Calculated properties

AlPtTiLi (space group #216)
functional: MS-B86bl
energy of formation: -0.89 eV per atom

In6Zn3Hf2La (space group #12)
functional: rev-vdW-DF2
energy of formation: -0.21 eV per atom

Nb10CoIr (space group C2/m)
functional: rMS-RPBEl
energy of formation: -0.13 eV per atom

C2Si3Ge5 (space group #160)
functional: HSE
energy of formation: 0.49 eV per atom

HgCd3S2Se2 (space group #25)
functional: mBEEF
energy of formation: -0.58 eV per atom

CsSiO6I (space group P312)
functional: HSE
energy of formation: -1.37 eV per atom

PtV3N (space group #221)
functional: GAM
energy of formation: -0.45 eV per atom

zinc metasilicate (ZnSiO3) (space group #38)
functional: RPA@r2SCAN
energy of formation: -2.44 eV per atom
measured: ZnSiO3 (phase not stated): formation enthalpy -1262 kJ/mol